Computed values

With DFT-HSE06, we obtain for a neutral Ba interstitial (Ba$_{\mathrm{i}}$) in tetragonal Ba$_{8}$Bi$_{5}$Se (I$\bar{4}$, #82) (28-atom host supercell, chemical potentials taken from the elemental phases) (remark: doubtful: it includes the strain energy of another functional's geometry) a formation energy E$_{f}$ of -0.51 eV.
Calculations on neutral C at an interstitial site (C$_{\mathrm{i}}$) in tetragonal CoAl$_{4}$ (I4/mmm, #139) (supercell size: 25 atoms, chemical potential limit: Co-rich) with DFT-HSE06 (remark: doubtful: it includes the strain energy of another functional's geometry) yield a formation energy E$_{f}$ of 1.09 eV.
Calculations on neutral Te on the Ti site (TeTi) (9-fold site) in tetragonal Ti$_{3}$Te$_{2}$ (I4/mmm, #139) (supercell size: 45 atoms, chemical potential limit: Ti-rich) with mBEEF (remark: doubtful: it includes the strain energy of another functional's geometry) yield a formation energy E$_{f}$ of 1.82 eV.
Calculations on a neutral vacant Pd site (VPd) in trigonal CaLaPd$_{2}$As$_{2}$ (P$\bar{3}$m1, #164) (24-atom host supercell, chemical potentials taken from the elemental phases) with rMS-RPBEl (remark: doubtful: it includes the strain energy of another functional's geometry) yield a formation energy E$_{f}$ of 1.10 eV.
Calculations on a neutral vacant In site (VIn) (site 3 of 4) in orthorhombic In$_{7}$As$_{5}$Sb$_{2}$ (Immm, #71) (28-atom host supercell, chemical potentials taken from the elemental phases) with DFT-PBEsol yield a formation energy E$_{f}$ of 1.59 eV.
With DFT-PBEsol, we obtain for neutral Te on the Si site (TeSi) in trigonal Mn$_{3}$Si$_{2}$Te$_{6}$ (manganese silicon telluride) (P$\bar{3}$1c, #163) (44-atom host supercell, chemical potentials taken from the elemental phases) (remark: not the ground state) a formation energy E$_{f}$ of 0.60 eV.
Calculations on neutral Rh on the Sn site (RhSn) (7-fold site) in cubic Rh$_{3}$Sn$_{7}$ (Im$\bar{3}$m, #229) (supercell size: 40 atoms, chemical potential limit: Rh-rich) with DFT-r2SCAN (remark: doubtful) yield a formation energy E$_{f}$ of -0.50 eV.
With MACE-MPA-0 (machine-learned potential), we obtain for neutral Bi on the Eu site (BiEu) in tetragonal EuBi$_{2}$O$_{4}$Cl (P4/mmm, #123) (32-atom host supercell, chemical potentials taken from the elemental phases) a formation energy E$_{f}$ of 4.20 eV.
With DFT-r2SCAN, we obtain for neutral Fe_Mo in CsFeMo2O8 (#147) (36-atom supercell, referenced to the pure elements) (remark: not the ground state; doubtful) a formation energy E$_{f}$ of 5.47 eV.
With PET-OMat-S+D3(BJ) (machine-learned potential), we obtain for a neutral Na interstitial (Na$_{\mathrm{i}}$) in triclinic NaAgCl$_{6}$ (P$\bar{1}$, #2) (32-atom host supercell, chemical potentials taken from the elemental phases) a formation energy E$_{f}$ of -3.61 eV.
Calculations on neutral Se on the Te site (SeTe) in monoclinic LaAgSeTe (P2$_{1}$/c, #14) (32-atom host supercell, chemical potentials taken from the elemental phases) with PET-OMat-S (machine-learned potential) yield a formation energy E$_{f}$ of -0.30 eV.
Calculations on a neutral Sc vacancy in ScPt7 (Fm-3m) (32-atom cell, Pt-rich) with DFT-r2SCAN yield a formation energy E$_{f}$ of -0.33 eV.
Calculations on neutral B at an interstitial site (B$_{\mathrm{i}}$) in tetragonal Sr$_{3}$Ta$_{2}$O$_{7}$ (I4/mmm, #139) (24-atom host supercell, chemical potentials taken from the elemental phases) with optPBE-vdW (remark: doubtful: it includes the strain energy of another functional's geometry) yield a formation energy E$_{f}$ of 1.49 eV.
With DFT-PBEsol, we obtain for a neutral Y interstitial (Y$_{\mathrm{i}}$) in rhombohedral Y$_{3}$Sc$_{4}$N$_{7}$ (R$\bar{3}$m, #166) (42-atom host supercell, chemical potentials taken from the elemental phases) (remark: doubtful: it relaxed to a cell whose proportions differ from the given one's by over 8%) a formation energy E$_{f}$ of 5.51 eV.
Calculations on a neutral vacant Ga site (VGa) (next to 3 As and 1 P) in trigonal In$_{2}$GaPAs$_{2}$ (P3m1, #156) (48-atom host supercell, chemical potentials taken from the elemental phases) with DFT (LDA) (remark: doubtful: it includes the strain energy of another functional's geometry) yield a formation energy E$_{f}$ of 3.59 eV.
Calculations on a neutral K vacancy in KAlS2 (C2) (32-atom cell, from the pure elements) with PET-OMat-S (machine-learned potential) yield a formation energy E$_{f}$ of 2.65 eV.
Calculations on neutral Ta on the La site (TaLa) in orthorhombic LaTa$_{3}$O$_{9}$ (Pnma, #62) (52-atom host supercell, chemical potentials taken from the elemental phases) with DFT-PBEsol yield a formation energy E$_{f}$ of 6.32 eV.
Calculations on a neutral vacant Ag site (VAg) (5-fold site) in tetragonal Ca$_{2}$Ag$_{3}$Ga$_{4}$Al (P$\bar{4}$m2, #115) (30-atom host supercell, chemical potentials taken from the elemental phases) with PET-MAD-S 1.6 (machine-learned potential) yield a formation energy E$_{f}$ of 0.67 eV.
With DFT-HSE06, we obtain for a neutral Ca vacancy in Ca2Au4Ga3Sn (P-4m2) (30-atom cell, from the pure elements) (remark: doubtful: it includes the strain energy of another functional's geometry) a formation energy E$_{f}$ of 3.11 eV.
Calculations on a neutral vacant Hf site (VHf) in tetragonal HfSb$_{2}$ (hafnium diantimonide) (P4/nmm, #129) (supercell size: 24 atoms, chemical potential limit: Sb-rich) with DFT-r2SCAN yield a formation energy E$_{f}$ of 1.33 eV.
Calculations on a neutral vacant Cu site (VCu) (9-fold site) in monoclinic Cu$_{2}$Te (cuprous telluride) (C2/m, #12) (supercell size: 24 atoms, chemical potential limit: Te-rich) with optB88-vdW (remark: doubtful: it includes the strain energy of another functional's geometry) yield a formation energy E$_{f}$ of 0.28 eV.
With PET-OMAD-S (machine-learned potential), we obtain for a neutral vacant Sn site (VSn) (site 2 of 4) in monoclinic Sn$_{5}$Ge$_{7}$ (P2, #3) (supercell size: 24 atoms, chemical potential limit: Sn-rich) a formation energy E$_{f}$ of 2.16 eV.
Calculations on neutral Pt on the Si site (PtSi) (4-fold site) in tetragonal Sr$_{2}$Pt$_{4}$NiSi$_{3}$ (P$\bar{4}$m2, #115) (30-atom host supercell, chemical potentials taken from the elemental phases) with DFT-PBEsol yield a formation energy E$_{f}$ of 0.82 eV.
Calculations on a neutral Ru-on-Si antisite in Ru5Si3 (P63/mcm) (32-atom cell, Si-rich) with DFT-PBEsol yield a formation energy E$_{f}$ of 4.17 eV.